crystal & space group & system & theory & remark & result \\
\hline
Nb$_{2}$V$_{2}$C$_{3}$ & C2/m & S$_{i}$ defect & r²SCAN & - & binding energy of an extra sulfur atom to the host lattice -1.22 eV; effective volume of one added sulfur atom 14.5 Å^3; change in total cell magnetisation on addition of one sulfur atom 0.00 Bohr magnetons \\
Y$_{2}$Ir$_{2}$Si & C2/c & S$_{i}$ defect & r²SCAN & - & binding energy of an extra sulfur atom to the host lattice 0.72 eV; effective volume of one added sulfur atom 18.7 Å^3; change in total cell magnetisation on addition of one sulfur atom 0.00 Bohr magnetons \\
Zr$_{8}$CO$_{3}$ & C2/m & S$_{i}$ defect & r²SCAN & with the framework broken & binding energy of an extra sulfur atom to the host lattice 2.12 eV \\
V$_{4}$GaC$_{3}$ & P6$_{3}$/mmc & S$_{i}$ defect & r²SCAN & - & binding energy of an extra sulfur atom to the host lattice -2.67 eV; effective volume of one added sulfur atom 16.7 Å^3; change in total cell magnetisation on addition of one sulfur atom 0.00 Bohr magnetons \\
Co$_{4}$Ni$_{3}$ & P6$_{3}$/m & S$_{i}$ defect & r²SCAN & - & binding energy of an extra sulfur atom to the host lattice -2.33 eV; effective volume of one added sulfur atom 19.3 Å^3; change in total cell magnetisation on addition of one sulfur atom -0.79 Bohr magnetons \\
V3GaC2 & P63/mmc & interstitial S & r²SCAN & - & binding energy of an extra sulfur atom to the host lattice -2.91 eV; effective volume of one added sulfur atom 19.0 Å^3; change in total cell magnetisation on addition of one sulfur atom 0.00 Bohr magnetons \\
In$_{2}$AsP & P$\bar{4}$m2 & S$_{i}$ defect & r²SCAN+rVV10 & - & binding energy of an extra sulfur atom to the host lattice -0.99 eV; effective volume of one added sulfur atom 22.1 Å^3; change in total cell magnetisation on addition of one sulfur atom 0.00 Bohr magnetons \\
MnNi$_{4}$ & I4/m & S$_{i}$ defect & r²SCAN & with the framework broken & binding energy of an extra sulfur atom to the host lattice -1.46 eV \\
Ti5Al2C3 & R-3m & interstitial S & r²SCAN & - & binding energy of an extra sulfur atom to the host lattice 0.11 eV; effective volume of one added sulfur atom 13.0 Å^3; change in total cell magnetisation on addition of one sulfur atom 0.00 Bohr magnetons \\
RbPrB$_{12}$ & Fm$\bar{3}$m & S$_{i}$ defect & r²SCAN & 4f moments left out & binding energy of an extra sulfur atom to the host lattice -3.86 eV; effective volume of one added sulfur atom 30.7 Å^3; change in total cell magnetisation on addition of one sulfur atom 0.00 Bohr magnetons \\
L12 Ni$_{3}$Ge & - & S$_{i}$ defect & r²SCAN & - & binding energy of an extra sulfur atom to the host lattice -3.06 eV; effective volume of one added sulfur atom 23.6 Å^3; change in total cell magnetisation on addition of one sulfur atom -1.53 Bohr magnetons \\
Ti$_{3}$MoC$_{3}$ & Cmcm & S$_{i}$ defect & r²SCAN & with one C atom pushed out of its site, with the framework broken & binding energy of an extra sulfur atom to the host lattice 1.03 eV \\
BaZnBiAs & I4/mmm & S$_{i}$ defect & r²SCAN+rVV10 & - & binding energy of an extra sulfur atom to the host lattice 0.49 eV; effective volume of one added sulfur atom 23.3 Å^3; change in total cell magnetisation on addition of one sulfur atom 0.00 Bohr magnetons \\
Hf$_{3}$Ir & I$\bar{4}$2m & S$_{i}$ defect & r²SCAN & - & binding energy of an extra sulfur atom to the host lattice 1.75 eV; effective volume of one added sulfur atom 15.0 Å^3; change in total cell magnetisation on addition of one sulfur atom -3.43 Bohr magnetons \\
HgCd$_{4}$S$_{5}$ & R3m & S$_{i}$ defect & r²SCAN+rVV10 & - & binding energy of an extra sulfur atom to the host lattice -1.34 eV; effective volume of one added sulfur atom 19.2 Å^3; change in total cell magnetisation on addition of one sulfur atom 0.00 Bohr magnetons \\
Zr$_{2}$Si & I4/mcm & S$_{i}$ defect & r²SCAN & - & binding energy of an extra sulfur atom to the host lattice -0.24 eV; effective volume of one added sulfur atom 19.1 Å^3; change in total cell magnetisation on addition of one sulfur atom 0.00 Bohr magnetons \\
Ti3Pt7 & C2/m & interstitial S & r²SCAN & - & binding energy of an extra sulfur atom to the host lattice -2.07 eV; effective volume of one added sulfur atom 19.6 Å^3; change in total cell magnetisation on addition of one sulfur atom 0.00 Bohr magnetons \\
NdPdP & P6$_{3}$/mmc & S$_{i}$ defect & r²SCAN & with the framework broken & binding energy of an extra sulfur atom to the host lattice 0.18 eV \\
monoclinic Nb$_{6}$C$_{5}$ & C2/m & S$_{i}$ defect & r²SCAN & - & binding energy of an extra sulfur atom to the host lattice -0.67 eV; effective volume of one added sulfur atom 13.0 Å^3; change in total cell magnetisation on addition of one sulfur atom 0.00 Bohr magnetons \\
Hf2GeN & P63/mmc & interstitial S & r²SCAN & with one Ge atom pushed out of its site, with the framework broken & binding energy of an extra sulfur atom to the host lattice -1.11 eV \\
InSnSb & P3m1 & S$_{i}$ defect & r²SCAN+rVV10 & sensitive to the k-mesh & binding energy of an extra sulfur atom to the host lattice 0.05 eV \\
Gd3AlO6 & Cmc21 & interstitial S & r²SCAN & - & binding energy of an extra sulfur atom to the host lattice -3.06 eV; effective volume of one added sulfur atom 21.1 Å^3; change in total cell magnetisation on addition of one sulfur atom 0.00 Bohr magnetons \\
TiGeSi & C2/c & S$_{i}$ defect & r²SCAN & with the framework broken & binding energy of an extra sulfur atom to the host lattice -2.86 eV \\
Zr6N5 & C2/m & interstitial S & r²SCAN & - & binding energy of an extra sulfur atom to the host lattice 1.24 eV; effective volume of one added sulfur atom 11.8 Å^3; change in total cell magnetisation on addition of one sulfur atom 0.00 Bohr magnetons \\